Computed values

K2MgCl4 [I4/mmm]
functional: GGA-PBEsol
lowest optical phonon at the zone centre (negative if imaginary): 55.38 cm⁻¹